DFT (PBE) predicts that a neutral scandium-on-indium antisite defect in InSc2N3 [C2/m, #12] (24 atoms/cell) has a computed largest Eg near the Fermi energy of 0.904 eV and a computed occupied-unoccupied gap of 0.904 eV.

DFT (PBE) gives Pb3Se2Te [Immm, #71] a lattice parameter a of 4.465 Å, a cell parameter along the b axis of 6.347 Å, a c-axis lattice parameter of 13.41 Å, a D_calc of 7.925 g cm⁻³, an average distance from each atom to its closest neighbor of 3.113 Å and a min. internuclear distance of 3.093 Å.

PBE+D3(BJ) gives a sheet of TaWSe4 [Cm] (1 layer) an average DOS within approximately ±0.2 eV of the Fermi level of 0.562 states/eV per atom.

HSE06@PBE gives a (100) slab of ZrNa4CO6 [C2, #5] (film 14.0 angstroms in thickness) a computed VBM–CBM gap of 4.39 eV.

DFT-LDA gives Pb4Cs4BrCl11 [Pm, #6] an atomic volume of 30.4 Å3/atom.

DFT (PBEsol) gives PdNiGeSi [Pmm2] an average DOS within approximately ±0.4 eV of the Fermi level of 0.294 states/eV per atom.

DFT (PBE) gives a neutral antimony monovacancy (site 1 of 3) in ordered InAs0.4Sb0.6 [Cm, #8] (30 atoms/cell) (remark: doubtful) a total spin moment ms of the cell of 0.068 Bohr magnetons and a maximum atom-resolved spin moment of 0.006 Bohr magnetons.

DFT (PBEsol) predicts that bismuth on the tin site (8-fold site) in Sn2Co3S2 [R-3m, #166] (1/8 substitution) has a lattice parameter a of 5.329 Å, a c-axis lattice parameter of 12.96 Å, an average nearest-neighbor distance at the 8-coordinate dopant site of 2.752 Å and a relative change in mean atomic volume of 1.277 %.